Calculated properties

## Ta4Ni2C (Fd-3m)
r²SCAN results
shear modulus: 114 GPa
Young modulus: 297 GPa

## AgMg2InTe4 (I-42m)
GGA-PBEsol results
shear modulus: 13 GPa
Young modulus: 34 GPa

## Mn2Se3 (R-3)
r²SCAN results
shear modulus: 23 GPa
Young modulus: 59 GPa

## Sc3GeS2 (Immm)
r2SCAN+rVV10 results
shear modulus: 67 GPa
Young modulus: 164 GPa

## CuAlTe2 (I-42d)
r2SCAN+rVV10 results
shear modulus: 27 GPa
Young modulus: 70 GPa

## CaGa2P2 (P63/mmc)
r²SCAN results
shear modulus: 54 GPa
Young modulus: 129 GPa

## OsZn15Sn16Sb32 (P-4)
GGA-PBEsol results
shear modulus: 22 GPa
Young modulus: 56 GPa

## ScInSe3 (Fddd)
r²SCAN results
shear modulus: 26 GPa
Young modulus: 64 GPa

## V9O17 (P-1)
r2SCAN+U results
shear modulus: 105 GPa
Young modulus: 271 GPa

## Li2TcCl6 (R-3)
r2SCAN+rVV10 results
shear modulus: 12 GPa
Young modulus: 29 GPa

## HfTa5C5 (C2/m)
r²SCAN results
shear modulus: 184 GPa
Young modulus: 455 GPa

## Y4Te3S2 (C2/m)
r²SCAN results
shear modulus: 28 GPa
Young modulus: 71 GPa